First-principles data

Crystal	System	Method	Remark	Quadrupole coupling C_Q of ¹¹⁵In [MHz]	Field-gradient asymmetry η
a-InGaZnO4 (low density, 5.53 g/cc)	In atom (bonded to 6 O at 2.11 to 2.32 Å) (the lower in coupling of 2 such), quenched, defect-free, sample ID 5	DFT-r2SCAN	such values missed their lab check, which had only other elements; a learned potential made the glass	-220	0.56